First-principles data

r2SCAN+rVV10 run on adsorbed C2H6 on bare Ru(0001), coverage 0.99 per nm², intact (remark: this method missed its lab check) finished: adsorption energy, negative when adsorption is favourable = -0.38 eV
r2SCAN meta-GGA run on Si (elemental silicon), aluminum–aluminum defect pair (Al_Si–Al_Si), in its lowest form at each charge finished: charge-state -1 relaxation volume, Fermi level pinned to the valence band edge = 11.1 Å3, trace of the relaxation volume tensor for q = -1, EF at the CBM = 13.9 Å3, sensitivity of the defect formation energy to biaxial tensile strain in the (001) plane, charge state -1, electron chemical potential at the VBM = -85 meV/%, strain derivative of the defect formation energy for uniaxial stress along [110] (tensile strain positive), charge state -1, EF at the VBM, minimum over defect orientations = -65 meV/%, max. dE_f/dε over orientations (uniaxial stress ∥ [110], tensile ε > 0, q = -1, EF = E_VBM) = -14 meV/%
r2SCAN molecular dynamics run on structurally rearranged amorphous Si3N4 surface bearing NH2 and NH groups, one impact of a neutral 15 eV Ar atom, incident along the normal, aimed at a point 0.1 Å from the highest Si atom, on a line that passes 0.60 Å from H 0.7 Å above the top and 0.66 Å from N at the top, slab at 0 K (remark: not checked against measurements; one trajectory, not a mean; a learned potential made the glass) finished: final number of broken substrate bonds = 0.00
HSE06 (partly with r2SCAN force constants) + T-matrix run on GaAs (gallium monoarsenide), phosphorus incorporated on the gallium sublattice (P_Ga), neutral (remark: not checked against measurements; from a small supercell, whose images affect the defect strongly; the force constants are rough) finished: resonance frequency for phonon scattering = 1.3 THz
optB88-vdW//rev-vdW-DF2 run on CH3NHCCH2(ads) → CH2CNHCH2(ads) + H(ads) on CoSi(100) with mixed Co/Si termination (remark: not checked against measurements) finished: reaction energy E_rxn, non-interacting separate adsorbates = 0.42 eV
scalar-relativistic r2SCAN run on pair of neutral Co and I atoms in vacuum, lowest electronic state found, spin-unrestricted finished: net unpaired electron count at an internuclear distance of 0.3 Å = 0.00, net unpaired electron count at an internuclear distance of 0.4 Å = 2, net unpaired electron count at an internuclear distance of 0.45 Å = 0.00, net unpaired electron count at an internuclear distance of 0.5 Å = 0.00, net unpaired electron count at an internuclear distance of 0.6 Å = 0.00, net unpaired electron count at an internuclear distance of 0.7 Å = 0.00
transition-state theory on r2SCAN+rVV10 run on OH-terminated amorphous SiO2 (4.1 OH nm⁻²), reaction O-H* + HfCpCl3 → O-HfCl3* + CpH (HfCpCl3 = trichloro(cyclopentadienyl)hafnium) at a full inhibitor layer of (dimethylamino)trimethylsilane (bound by SiMe3(NMe2) + H* → SiC3H9* + C2H7N; 2.8 per nm²), 1.45 nm² cell, gas at 10 Pa (remark: not checked against measurements; a higher saddle may lie on the way; one patch of a glass that a learned potential made; the slab has a lower form; with estimated vibrations) finished: lg(A/s⁻¹) for the forward reaction of the adsorbed reactant, T = 250 °C = 11.4, common logarithm of the forward reaction rate coefficient (per second, from the adsorbed state) at 250 °C = -15.2
ωB97X-D3(BJ) run on gaseous ZrCl2(NEt2)⁻, singlet, anion of: dichloro(diethylamido)zirconium finished: shortest Zr–Cl bond length (central atom to ligand) = 2.410 angstrom, longest Zr–Cl distance from the central atom to a ligand = 2.427 angstrom, distance between the zirconium and nitrogen atoms = 2.043 angstrom, Cl–Zr–Cl interatomic angle = 127 degrees, θ_min(Cl–Zr–N) = 113 degrees, largest ∠Cl–Zr–N = 119 degrees
DFT (PBEsol) run on Cu_5 cluster on the clean Ti-terminated TiN(111) surface, lowest form found, unreacted with the surface (remark: the same calculation in r2SCAN+rVV10 missed its lab check; a larger cell may hold a lower, longer shape; the slab's magnetism may be an artefact) finished: E/atom above the bulk metal = -0.03 eV, cohesive energy per atom of the adsorbed cluster, including its bonding to the surface, vs. free atoms (positive = bound) = 4.11 eV, E_3 + E_2 − EN (adsorbed clusters, N the total number of atoms) = 0.47 eV
HSE06 + Boltzmann transport with a constant relaxation time run on La2Au [Pnma, no. 62], r2SCAN structure, axes b < a < c (remark: the same calculation in r2SCAN missed its lab check on Hall coefficients for a constant mean free path; a component's sign depends on the scattering that is assumed; so anisotropic that a polycrystal's value can lie far from the mean) finished: low-field ordinary Hall constant at 295 K for a field applied along the a direction (positive if hole-like) = 3.13 ×10⁻¹⁰ m³/C, low-field Hall coefficient R0 for H ∥ b at T = 295 K = 6.03 ×10⁻¹⁰ m³/C, initial slope dρ_H/dB of the ordinary Hall resistivity at 295 K for B ∥ c (negative if electron-like) = 0.414 ×10⁻¹⁰ m³/C, ordinary RH at 295 K (low-field limit, directional average, negative if electron-like) = 3.19 ×10⁻¹⁰ m³/C
r2SCAN-D4/SMD//B3LYP-D4 with no outer waters run on the aqueous equilibrium [SiO2(OH)2]²⁻ + C2H4O2 ⇌ [SiO2(C2H3O2)(OH)]²⁻ + H2O, ligand, in any protonation state: acetate (remark: not checked against measurements, and ωB97M-V/SMD's mean absolute error on binding constants is 8.1 log units) finished: log K at 25 °C = 0.2
PBE0-D3(BJ)//ωB97X-D3(BJ) run on gas-phase ion-pair formation e⁻ + IrMe(CO)2 → Ir(CO)2⁻ + CH3⁺ + e⁻ (remark: not checked against measurements) finished: thermochemical threshold at 0 K = 10.34 eV
r2SCAN+rVV10 run on bare molybdenum(110), reaction MoO2Cl2 → MoO2Cl* + Cl* at a full inhibitor layer of ethanethiol (bound by EtSH → C2H5S* + ½ H2; 5.9 per nm²), 1.54 nm² cell (remark: not checked against measurements) finished: reaction energy from the separated reactants to the adsorbed products = -2.04 eV
HSE06 + Boltzmann transport with a constant mean free path run on 1T-rhodium ditelluride, r2SCAN structure (remark: not checked against measurements; without dispersion, so weakly bound layers or chains may lie too far apart) finished: transverse Lorentz-force magnetoresistance Δρ/ρ (mean over three axes, B × MFP = 100 T nm) = 0.58 %, transverse Lorentz-force magnetoresistance Δρ/ρ (mean over three axes, B × MFP = 1000 T nm) = 21 %, orbital Δρ∥/ρ0 averaged over three axes at Bℓ = 100 T·nm = 0.43 %, orbital Δρ∥/ρ0 averaged over three axes at Bℓ = 1000 T·nm = 20 %
PBEsol on r2SCAN+rVV10 geometries run on t-ZrO2 (100) slab in vacuum (P42/nmc, 8 cation layers), indexed on a 3.6 × 3.6 × 5.2 Å cell, with 1 × (O replaced by NH) on each face per 37 Å² cell (remark: not checked against measurements; it may have no barrier to the lower form; rough, as the bare film leaves this phase; only metastable) finished: reaction energy relative to the bare film per O replaced by NH, with NH3 consumed and H2O released (negative if favorable) = 1.534 eV
ωB97M-V/SMD//B3LYP-D4 with no outer waters run on [Au(C6H5N3)(H2O)3]3+ cation in aqueous media, square planar, singlet, ligand bound by 1 ring N, protonated at ring N; ligand, in any protonation state: benzotriazole finished: ε_HOMO = -9.799 eV, E_LUMO (possibly a diffuse state) = -2.935 eV, continuum solvation energy = -1858.0 kJ/mol, dipole moment μ about the centre of mass = 10.36 D